Simulation summary

OFR2 predicts that Na10Pd5S9O (P1) (far pair) has a calculated maximum gap around the Fermi energy of 1.020 eV and a calculated ε(lowest unoccupied) − ε(highest occupied) of 1.020 eV.